fluorinated (-111) surface of monoclinic HfO2 with 18.3 fluorine atoms per square nanometer, recoil ejection of HfF from the surface, kick away from the surface along its normal, on HfF as a whole incl. bridging ligands, 4 Hf-O, 3 Hf-F and 1 F-Hf anchoring bonds, Hf 2.72 Å below the topmost atom, 1.31 nm² cell, 0 K by r²SCAN -> mean Hf-O bond length between it and the substrate before the kick 2.08 angstrom, mean Hf-F bond length between it and the substrate before the kick 2.39 angstrom, r(F–Hf) of the bond to the substrate prior to the kick 2.20 angstrom, Hf-F bond length within the group before the kick 2.00 angstrom, net Bader charge on the group before the kick 1.96 e, pre-kick Bader charge of the kicked Hf 2.67 e